Simulation summary

The etch step *HfCl3 + HCl(g) → *HfCl3-Cl + H (on 1 O) (HCl splitting its H-Cl bond) on chlorinated m-HfO₂(1̄11) with 2.3 terminal and 6.9 bridging Cl per nm² (1.31 nm² cell) was studied in r²SCAN+rVV10 (remark: includes the strain of a crowded layer), where its r(Hf-Cl) at the TS, bond formed equals 2.86 angstrom, its Cl-H separation at the saddle point (bond broken in the reaction) equals 1.64 angstrom and its lower bound for the TS imaginary mode (magnitude) equals 747 cm-1.